Simulation summary

Q: What does DFT-r2SCAN give for Ag4PtY5 [#123]?
A: The ε2^inter(0.5 eV) is 63, the ε2^inter(0.75 eV) is 42, the ε2^inter(1 eV) is 19, the ε2^inter(1.25 eV) is 11, the ε2^inter(1.5 eV) is 6.3 and the ε2^inter(2 eV) is 5.5.

Task: estimate the DFT-r2SCAN result for Zn3Ni2Sc2 [#12].
Answer: ε2^inter(0.5 eV) 64, ε2^inter(0.75 eV) 56, ε2^inter(1 eV) 38, ε2^inter(1.25 eV) 30, ε2^inter(1.5 eV) 24 and ε2^inter(2 eV) 15

Task: estimate the DFT-r2SCAN result for rocksalt HgSe.
Answer: ε2^inter(0.5 eV) 1.6, ε2^inter(0.75 eV) 0.33, ε2^inter(1 eV) 0.46, ε2^inter(1.25 eV) 2.4, ε2^inter(1.5 eV) 2.7 and ε2^inter(2 eV) 7.3

Q: What does DFT-r2SCAN give for AgIn6Sn2 [C2/m]?
A: The ε2^inter(0.5 eV) is 180, the ε2^inter(0.75 eV) is 111, the ε2^inter(1 eV) is 68, the ε2^inter(1.25 eV) is 48, the ε2^inter(1.5 eV) is 35 and the ε2^inter(2 eV) is 22.

Q: What does DFT-r2SCAN give for Sn2Cu2Y [#12]?
A: The ε2^inter(0.5 eV) is 18, the ε2^inter(0.75 eV) is 21, the ε2^inter(1 eV) is 22, the ε2^inter(1.25 eV) is 22, the ε2^inter(1.5 eV) is 24 and the ε2^inter(2 eV) is 23.

Task: estimate the DFT-r2SCAN result for CuPt4Sr2Ge3 [#115].
Answer: ε2^inter(0.5 eV) 74, ε2^inter(0.75 eV) 38, ε2^inter(1 eV) 23, ε2^inter(1.25 eV) 19, ε2^inter(1.5 eV) 18 and ε2^inter(2 eV) 11

Q: What does DFT-r2SCAN give for Ta5Nb6Pt [Immm]?
A: The ε2^inter(0.5 eV) is 93, the ε2^inter(0.75 eV) is 64, the ε2^inter(1 eV) is 48, the ε2^inter(1.25 eV) is 39, the ε2^inter(1.5 eV) is 30 and the ε2^inter(2 eV) is 22.

Task: estimate the DFT-r2SCAN result for Au2Pd3Ca [#191].
Answer: ε2^inter(0.5 eV) 41, ε2^inter(0.75 eV) 24, ε2^inter(1 eV) 27, ε2^inter(1.25 eV) 28, ε2^inter(1.5 eV) 27 and ε2^inter(2 eV) 18

Task: estimate the r2SCAN+rVV10 result for Sn2PO4 [#5].
Answer: ε2^inter(0.5 eV) 0.00, ε2^inter(0.75 eV) 0.00, ε2^inter(1 eV) 0.00, ε2^inter(1.25 eV) 0.00, ε2^inter(1.5 eV) 0.00 and ε2^inter(2 eV) 0.36

Task: estimate the DFT-r2SCAN result for AuYb [#62].
Answer: ε2^inter(3 eV) 6.3 and ε2^inter(5 eV) 4.7

Task: estimate the DFT-r2SCAN result for Ni5SrGe3 [#63].
Answer: ε2^inter(3 eV) 8.1 and ε2^inter(5 eV) 6.3

Task: estimate the DFT-r2SCAN result for Ga2Ca3Sr [#26].
Answer: ε2^inter(0.5 eV) 49, ε2^inter(0.75 eV) 24, ε2^inter(1 eV) 17, ε2^inter(1.25 eV) 18, ε2^inter(1.5 eV) 23 and ε2^inter(2 eV) 17